Computed values

At the GGA-PBEsol level, CoCuSi2 (Pmn2_1, No. 31) shows a formation energy per atom of -0.30 eV per atom.
According to GGA-PBEsol, GeSiN2O (Cm) has a lattice parameter a of 5.649 Å, a cell length b of 9.142 Å, a length of lattice vector c of 5.007 Å, a density of 3.718 g/cc, a mean distance to the closest neighbouring atom of 1.721 Å and a β (conventional cell) of 90.51 °.